{"formula": "4H-SiC", "case": "Sc(Si)–N(C) pair, 4H polytype, charge 0, on the C site with 4 Si at 1.88 to 1.90 Å and the Si site with 4 C at 1.88 to 1.89 Å, atom: Sc with 3 C at 2.10 to 2.14 Å and 1 N at 2.11 Å, part of the defect", "xc": "PBEsol ΔSCF on r²SCAN geometries", "remark": "such values missed their lab check, which had only other elements", "Sc 2p core-level shift with respect to Sc_Si in the -1 charge state [eV]": 0.88}
{"formula": "monoclinic HfO₂", "case": "Y(Hf)–Sc(Hf) pair, charge 0, atom: Sc with 7 O at 2.06 to 2.29 Å, part of the defect", "xc": "HSE06 ΔSCF on r²SCAN geometries", "remark": "such values missed their lab check, which had only other elements", "Sc 2p core-level shift with respect to Sc_Hf in the -1 charge state [eV]": 0.31}